r2SCAN run on AlBe2LiS4 [Pna2_1] finished: K0 = 73 GPa
HSE06 run on sulvanite-type TaCu3Se4 finished: theoretical minimum direct energy gap = 3.10 eV, density = 6.00 g cm⁻³, ΔE vs. competing phases = -127 meV/atom
r2SCAN+rVV10 run on YCa2Sr6O9 [P-31m], (2-1-11) facet finished: surface energy per unit area = 0.84 J/m²
r2SCAN run on ReW2C3 [P-62c], (10-10) facet finished: surface energy per unit area = 3.71 J/m²
r2SCAN, from the optical spectrum run on Mg2LiSbP [Cmcm], wavelength: 1064, thickness: 10 finished: plasma frequency ωp of the free electrons = 4.12 eV
r2SCAN+U run on TiCu2Gd2Sm2O10 [P2_1/c] finished: formation energy = -3.04 eV/atom
r2SCAN+rVV10 run on Sn3Lu5O [P6_3/mcm] finished: density = 10.43 g cm⁻³, ΔE vs. competing phases = 15 meV/atom, cohesion energy = 5.37 eV/atom, N(EF) = 0.30 per eV per atom
HSE06 run on GaSi3C3N [Pm] finished: theoretical minimum direct energy gap = 4.22 eV